Computed values

* Zr6VSb2 (P-62m): r2SCAN DOS near EF (about ±0.2 eV) 0.783 states/eV per atom, shear modulus (VRH average) 39.49 GPa, polycrystalline Young's modulus (Hill) 106.0 GPa, c11 159.5 GPa, c12 119.3 GPa, c13 78.92 GPa
* C₁₆H₁₀CdN₄O₂ (No. 2): HSE06+D3 computed minimum direct band gap 3.526 eV, harmonic mean of the directional hole effective masses 2.546 mₑ
* Ba₂Al₂O₅ (No. 123): PBE0 computed VBM–CBM gap 3.4 eV
* Ti₄NbW₃Cu₄ (No. 2): r2SCAN lattice parameter along the a axis 6.327 angstrom, lattice parameter b 6.329 angstrom, c-axis lattice parameter 9.405 angstrom, theoretical density 10.20 g/cm³, nearest-neighbor distance averaged over all atoms 2.638 angstrom, smallest first-neighbour distance of niobium 2.719 angstrom
* Pt₂Cu₃Al₅ (No. 123), uniaxial strain ε = +1.2% along [110]: LDA DOS near EF (about ±0.2 eV) 0.275 states/eV per atom
* SrPdIrAl₅ (No. 44): HSE06 elastic Debye temperature θD 337.4 K
* Hf₂AlO (No. 194): HSE06 (remark: without LO-TO splitting) highest Γ-point phonon frequency 461 cm⁻¹
* Cr5Se4 (I4/m): r2SCAN (remark: doubtful: a missing or small moment may come from starting with too little spin, or none) V/N 16 Å³/atom
* ZnAs₂F₁₂ (No. 2): PET-MAD-S 1.6+D3(BJ) (machine-learned potential) (remark: without LO-TO splitting) highest Γ-point phonon frequency 770 cm⁻¹
* Ru₂TiNiAl₄ (No. 99): LAK (remark: doubtful: it includes the strain energy of another functional's geometry) formation energy per atom -0.6 eV atom⁻¹
* MnGa₂Al₆ (No. 189): PBEsol shear modulus (VRH average) 45.38 GPa, polycrystalline Young's modulus (Hill) 116.9 GPa, c11 182.8 GPa, c12 67.02 GPa, c13 51.26 GPa, c33 135.3 GPa
* COSe (No. 160), fixed COS cell: HSE06+D3 computed minimum direct band gap 5.290 eV, shear modulus (VRH average) 4.36 GPa, polycrystalline Young's modulus (Hill) 11.23 GPa, c11 12.06 GPa, c12 5.25 GPa, c13 2.51 GPa
* Na₂Ta₂Se₃S (No. 156): PBEsol effective mass of electrons 0.46 mₑ
* IrGe₄ (No. 152), uniaxial strain ε = +1% along [112̄0]: HSE06 DOS near EF (about ±0.4 eV) 0.159 states/eV per atom, ΔE vs. the undeformed cell 0.813 meV/atom, stress along the uniaxial loading direction (positive for tension) 1.548 GPa
* InAlPBi (No. 156): SCAN+rVV10 V/N 28 Å³/atom
* AgZn₂InSe₄ (No. 6): PBEsol frequency of the lowest Γ-point optical mode (negative values denote imaginary frequencies) 18.92 cm⁻¹
* CsLaCdSe3 (Cmcm): r2SCAN harmonic mean of the directional hole effective masses 0.723 mₑ
* U₂RuGa₈ (No. 123), uniaxial strain ε = +2.4% along [001]: PET-OMat-S (machine-learned potential) (remark: not the ground state) ΔE vs. the undeformed cell 3.716 meV/atom, stress along the uniaxial loading direction (positive for tension) 2.526 GPa
* AuNi₂InSn₄ (No. 164), +0.5% (112̄0) biaxial strain: HSE06 DOS near EF (about ±0.2 eV) 0.360 states/eV per atom, ΔE vs. the undeformed cell 0.578 meV/atom, half-trace of the in-plane stress tensor (compression negative) 0.824 GPa
* IrMgIn₃ (No. 221): PBEsol bulk modulus K 64 GPa
* Cs₂NaLi₂Br₅ (No. 1), uniaxial strain ε = +3% along [100]: PBEsol harmonic mean of the directional hole effective masses 1.722 mₑ, ΔE vs. the undeformed cell 0.402 meV/atom, stress along the uniaxial loading direction (positive for tension) 0.200 GPa
* GaB₄AsSb₄ (No. 8): PBEsol formation energy per atom 0.3 eV atom⁻¹
* NiGeO₃ (No. 155): rigid-ion Morse (force field) c44 92.20 GPa, Poisson's ratio from the Hill-averaged bulk and shear moduli 0.290, polycrystalline P-wave velocity 7.482 km/s, transverse elastic wave velocity in the polycrystal 4.067 km/s, elastic Debye temperature θD 634.4 K
* Fe₅PtPdNi (No. 74): MACE-MPA-0 (machine-learned potential) V/N 13 Å³/atom